trigonal PbSiC2 in P3m1 by DFT (LDA) => volume 13 Å³ per atom